Computed values

Crystal; Symmetry; Case; Method; Remark; γ_surf [J/m2]
AlGa2Hf2; Fdd2; (311)-oriented surface; r²SCAN; -; 1.92
C15 Ir2Y; -; (210)-oriented surface; r²SCAN; -; 2.22
LaOSbZn; P4/nmm; (101)-oriented surface; r²SCAN; -; 0.69
Bi2MgSnO6; P21/c; (010) surface; r²SCAN; -; 0.92
AgZn2AlSe4; I-42m; (001) surface; r²SCAN; -; 0.46
Ni5Zn; Cmmm; (131)-oriented surface; r²SCAN; -; 1.93
Al4As4CdS; R3m; (11-23)-oriented surface; r²SCAN; may be polar; 0.89
rock salt scandium monobismuthide; Fm-3m; (100)-oriented surface; r²SCAN; -; 0.53
ScCu4Ag; F-43m; (110) surface; r²SCAN; -; 1.70
Sr2Ga2O5; Pbca; (101) surface; r²SCAN; -; 1.12
pyrite-type ZnSe2; Pa-3; (511) surface; r²SCAN; -; 0.34
F12P4Pd; I-43m; (321)-oriented surface; r²SCAN+rVV10; -; 0.11
Al4CaO8Sr; P2_1; (011)-oriented surface; r²SCAN; -; 1.49
CrO6Sc3; R-3; (21-31)-oriented surface; r²SCAN+U; may be polar; 1.56
Zr3C2N; Immm; (103) surface; r²SCAN; -; 1.62
K2Se3Sn; P2_1/c; (110)-oriented surface; r²SCAN; -; 0.20
MgNZr3; Pm-3m; (221)-oriented surface; r²SCAN; -; 1.97
CrLa8O32V7; P1; (111)-oriented surface; r²SCAN; -; 0.55
Sr6HfO8; Fm-3m; (100) surface; r²SCAN; -; 0.66
hexagonal perovskite Ba5O15Ta4; -; (0001)-oriented surface; r²SCAN; -; 0.69
MoNZr; P4/nmm; (001)-oriented surface; r²SCAN; -; 1.48
Ba4F6O; P4_2/nmc; (201)-oriented surface; r²SCAN; -; 0.37
Ni2Pt3Sr; P6/mmm; (11-20)-oriented surface; r²SCAN; -; 1.73
magnesium metavanadate (MgV2O6); C2/m; (10-1)-oriented surface; r²SCAN; -; 0.59
Br3LiSn; R3c; (10-11)-oriented surface; r²SCAN+rVV10; -; 0.24
HfNa2Te3; C2/m; (10-1)-oriented surface; r²SCAN+rVV10; -; 0.36
TiV3C2As2; P3m1; (10-12) surface; r²SCAN; -; 1.94
As2BaP; C2/m; (100)-oriented surface; r²SCAN; -; 0.52
Al2MgN4Si; Pmn2_1; (120)-oriented surface; r²SCAN+rVV10; -; 2.43
Y8Si11; Imm2; (011) surface; PBEsol; -; 1.33
Pt2BiSb; P-6m2; (10-10) surface; r²SCAN+rVV10; -; 0.86
BaYCuS3; Cmcm; (130) surface; r²SCAN+rVV10; -; 0.65